{"formula": "ZrSnSe2S2", "sg": "Cmmm", "case": "3/3 superlattice", "xc": "DFT (PBEsol)", "average distance d_avg from Se to the 3 nearest atoms [Å]": 2.660}
{"formula": "CoNiGeSi", "sg": "Pmm2", "xc": "rSCAN", "calculated bandgap energy [eV]": 0.00}
{"formula": "TaWC2", "sg": "P3m1", "xc": "DFT-LDA", "density of states N(E) averaged over approximately EF ± 0.4 eV [states/eV per atom]": 0.603}
{"formula": "Zn4TeSSe2", "sg": "P3m1", "case": "3/3 superlattice", "xc": "PET-MAD-S 1.6 (machine-learned potential)", "average volume per atom [Å^3/atom]": 23.3}
{"formula": "HfTiZr2N4", "sg": "Cm", "case": "1/1 superlattice", "xc": "PET-OMat-S (machine-learned potential)", "GH [GPa]": 134.1, "polycrystalline Young's modulus (Hill) [GPa]": 338.8, "highest zone-center phonon frequency of the computed cell [1/cm]": 538.5, "Poisson's ratio (Hill)": 0.263, "isotropic aggregate VP [km/s]": 7.039, "polycrystalline transverse sound velocity [km/s]": 3.990}
{"formula": "InAlAsBi", "sg": "Pmm2", "xc": "r2SCAN meta-GGA", "remark": "doubtful: it includes the strain energy of another functional's geometry", "E_form [eV atom⁻¹]": -0.21}
{"formula": "TiSe2", "case": "2D sheet", "xc": "optB88-vdW", "work function [eV]": 5.54}
{"formula": "Mo2S2TeSe", "sg": "R3m", "case": "1 + 1 superlattice", "xc": "PBE+D3(BJ)", "hole effective mass mh* harmonically averaged over directions [m_0]": 0.877, "GH [GPa]": 41.91, "polycrystalline Young's modulus (Hill) [GPa]": 101.9, "single-crystal elastic constant C11 [GPa]": 196.0, "single-crystal elastic constant C12 [GPa]": 45.34, "single-crystal elastic constant C13 [GPa]": 18.86}
{"formula": "BiSbSTe2", "case": "2D sheet", "xc": "optB88-vdW", "ionization potential [eV]": 5.32}
{"formula": "C", "case": "sheet, two layers, parallel, C over C", "xc": "DFT-LDA", "remark": "doubtful", "work function [eV]": 4.49}
{"formula": "Au2Ni2Pd2InGe", "sg": "P3m1", "case": "1/1 superlattice", "xc": "SCAN", "remark": "doubtful: it includes the strain energy of another functional's geometry", "E_form [eV atom⁻¹]": 0.09}
{"formula": "A15 Nb3Pt", "sg": "Pm-3n", "xc": "rev-vdW-DF2", "density of states N(E) averaged over approximately EF ± 0.4 eV [states/eV per atom]": 1.108}
{"formula": "PdPb4", "sg": "Ccce", "xc": "PET-OMAD-S (machine-learned potential)", "E_form [eV atom⁻¹]": -0.13}
{"formula": "wolframite-type ScTaO4", "xc": "DFT-LDA", "average distance d_avg from Ta to the 6 nearest atoms [Å]": 1.984}
{"formula": "WSeTe", "case": "2D sheet", "xc": "HSE03", "remark": "doubtful", "ionization potential [eV]": 4.86}
{"formula": "MnP", "sg": "Pnma", "xc": "WC", "remark": "doubtful: it includes the strain energy of another functional's geometry", "E_form [eV atom⁻¹]": -0.73, "expt.": "formation enthalpy -23 kcal/mol (298 K)"}